* Pd1 Sc1 Y1 (Pnma): DFT (PBEsol) QTAIM atomic charge q(Pd) -2.49 e